According to PBEsol, cubic strontium manganite (lattice fixed to that of SrVO3) has a net spin moment of 0.60 μB/atom.